With DFT (r2SCAN), we obtain for a Zn atom (with a share of the trapped electrons; neighbours O at 1.84, 2.06 and 2.11 Å; nearest metal In at 2.43 Å; 3.86 Å from the defect) at an O vacancy holding one H (charge -1; as H on metal; the missing O was bonded to 3 In and 1 Ga; nearest metals Ga at 1.9 Å, In at 2.6 Å, In at 2.7 Å, In at 3.1 Å and Ga at 3.2 Å) in low-density a-InGaZnO<sub>4</sub> (ρ = 5.53 g/cm³) (remark: such values missed their lab check; a learned potential made the glass; metals trap two of the electrons, and in HSE06 such forms are almost never as stable as charge +1; includes a lasting rearrangement of the glass) a ⁶⁷Zn quadrupolar coupling constant C_Q of -30.6 MHz and an asymmetry parameter η of the electric field gradient tensor of 0.39.
Calculations on a Zn atom (bonded to 4 O at 1.87 to 2.07 Å) in amorphous InGaZnO_x (In/Ga/Zn molar ratio 3/1/2) (sample 1, generated by quenching, no defect introduced) with r²SCAN with semicore states (remark: such values missed their lab check; a learned potential made the glass) yield a ⁶⁷Zn quadrupolar coupling constant C_Q of -30.7 MHz.
Calculations on a Zn atom (bonded to 5 O; 2.45 Å from the defect) at interstitial H (charge -1; as a hydroxyl; nearest metals Zn at 2.3 Å, Zn at 2.5 Å, Zn at 2.6 Å, In at 2.9 Å and Zn at 2.9 Å) in amorphous InGaZnO_x (In/Ga/Zn molar ratio 1/1/2) with LAK on r²SCAN geometries (remark: such values missed their lab check; a learned potential made the glass; it may ionize in a larger cell; metals trap two of the electrons, and in HSE06 such forms are almost never as stable as charge +1; includes a lasting rearrangement of the glass) yield a ⁶⁷Zn quadrupolar coupling constant C_Q of -12.0 MHz.
With DFT (r2SCAN), we obtain for a Zn atom (bonded to 4 O at 1.95 to 2.11 Å) in amorphous indium zinc oxide with an atomic In:Zn ratio of 1:2 (sample 1, generated by quenching, no defect introduced) (remark: such values missed their lab check; a learned potential made the glass) a ⁶⁷Zn quadrupolar coupling constant C_Q of 21.8 MHz and an asymmetry parameter η of the electric field gradient tensor of 0.77.
With HSE06 on r²SCAN geometries, we obtain for a Zn atom (bonded to 4 O; 2.27 Å from the defect) at an O vacancy (charge +2; the missing O was bonded to 1 In, 1 Ga and 1 Zn; nearest metals Ga at 1.9 Å, In at 2.1 Å, Zn at 2.3 Å, Zn at 3.2 Å and Zn at 3.3 Å) in amorphous InGaZnO_x (In/Ga/Zn molar ratio 1/1/4) (remark: such values missed their lab check; a learned potential made the glass; includes a lasting rearrangement of the glass) a ⁶⁷Zn quadrupolar coupling constant C_Q of 17.6 MHz.
Calculations on a Zn atom (bonded to 4 O at 1.95 to 2.00 Å) (the higher in coupling of 2 such) in amorphous InGaZnO_x (In/Ga/Zn molar ratio 5/1/6) (sample 1, generated by quenching, no defect introduced) with LAK on r²SCAN geometries (remark: such values missed their lab check; a learned potential made the glass) yield a ⁶⁷Zn quadrupolar coupling constant C_Q of 12.4 MHz.
With DFT (r2SCAN), we obtain for a Zn atom (bonded to 4 O; 3.92 Å from the defect) at an O vacancy (charge 0; the missing O was bonded to 2 In, 1 Ga and 1 Zn; nearest metals Ga at 1.7 Å, Zn at 1.7 Å, In at 2.5 Å, In at 3.0 Å and Ga at 3.5 Å) in amorphous In-Ga-Zn oxide (In:Ga:Zn = 5:1:3) (remark: such values missed their lab check; a learned potential made the glass) a ⁶⁷Zn quadrupolar coupling constant C_Q of 20.6 MHz and an asymmetry parameter η of the electric field gradient tensor of 0.82.
With LAK on r²SCAN geometries, we obtain for a Zn atom (bonded to 4 O at 1.94 to 2.00 Å) in amorphous gallium zinc oxide with an atomic Ga:Zn ratio of 1:2 (sample 1, generated by quenching, no defect introduced) (remark: such values missed their lab check; a learned potential made the glass) a ⁶⁷Zn quadrupolar coupling constant C_Q of 16.7 MHz.